First-principles data

Within r²SCAN+rVV10, the reaction OH* + phenol → OPh* + H2O (surface group's replacement) on hydroxylated (001) surface of anatase TiO$_2$, bearing 4.7 terminal OH groups per square nanometre (periodic surface cell, 1.28 nm²) is found to have a q$_{Bader}$ of the reacting Ti atom at the TS of 2.32 e and a q$_{Bader}$ of the reacting H atom at the TS of 0.64 e.